compound  space group  case  method  remark  energy of formation [eV/atom]
HfTiSe4  #12  -  DFT (LDA)  doubtful: it includes the strain energy of another functional's geometry  -1.20
Ga3P2As  #156  -  DFT (LDA)  -  -0.38
CaCu5-type GdCo5  -  -  DFT-PBEsol  -  -0.06
RuCoCuAl3  #38  -  PET-OMat-S (machine-learned potential)  -  -0.52
Ga5P2As2Sb  #8  -  PET-MAD-S 1.6 (machine-learned potential)  -  -0.40
TiCrN2  #123  -  DFT-PBE  doubtful: it includes the strain energy of another functional's geometry  -1.18
CuNiRh4S8  F-43m  -  DFT-PBE  -  -0.46
ScSbSe2Te  #160  two-dimensional structure, 1-layer-thick film  DFT (LDA)  doubtful: it includes the strain energy of another functional's geometry  -0.79